Simulation summary

We ran r2SCAN on the (20-21) face of Ga7Pd12Sr2 [P-6] and found that its surface energy γ is 1.2 J m-2.
When SbO(PO4) [C2/c] is calculated with HSE06, the theoretical smallest direct gap is 4.81 eV and the theoretical Eg (with SOC) is 4.81 eV.
When the (211) face of A15 InNb3 is calculated with r2SCAN (remark: on (211), next to Nb), the DFT-r2SCAN reaction barrier for CH4 dissociation from the adsorbed molecular precursor is 0.46 eV, the energy barrier for dissociating gaseous CH4 on the surface (r²SCAN) is 0.155 eV, the r2SCAN dissociative adsorption energy of CH4 (adjacent fragments) is -0.98 eV and the transition-state (TS) energy for CH4 splitting at the r2SCAN level is 0.15 eV.
When the (010) surface of SmMo6Se4S4 [P1] is calculated with RPBE, the N adsorption energy (RPBE) is 1.11 eV.
When the (30-2) surface of realgar (As4S4) [P21/c] is calculated with r2SCAN+rVV10, the surface energy γ is 0.2 J m-2.
When the (0001) surface of CoNb4S8 [P63/mmc] (slab: large) is calculated with RPBE, the ΔE_ads(OH) at the RPBE level is -0.147 eV.
We ran r2SCAN, against HSE06's band edges on the Co interstitial in orthorhombic ZrCaO3 [Pnma] and found that its donor ionization energy is 1.39 eV, its defect acceptor level above the valence band edge is 4.38 eV and its depth of the defect's deepest level from the nearer band edge is 2.65 eV.
We ran r2SCAN on σ-OsNb2 and found that its net spin moment is 0.0 Bohr magnetons per atom.
We ran r2SCAN on a neutral N vacancy in Ti4ScN5 [Immm] (in the nitrogen-rich limit) and found that its defect formation enthalpy ΔHf is 3.0 eV.
We ran r2SCAN on ZnTe [F-43m] and found that its Wulff shape elongation is 1, its equilibrium morphology flatness is 1, its percentage area of the main crystallographic form in the equilibrium habit is 100 %, its weighted surface energy γ̄ (Wulff shape) is 0.32 J m-2, its energy of formation for a particle 5 nanometres in size is -0.492 eV per atom and its sphericity of the equilibrium crystal shape is 0.90. Measurements on it find a surface energy of 0.56 J/m² ((110) face, fracture energy, fracture experiments).
We ran PBEsol on ScHf4N5 [R-3m] and found that its E_f is -1.9 eV per atom.
We ran r2SCAN on 4H-SnS2 [P63mc] and found that its bulk modulus K is 25 GPa. Measurements on SnS2 (berndtite, P-3m1) find a bulk modulus of 29 GPa (single crystal, linear P-V fit to 5 GPa, static compression).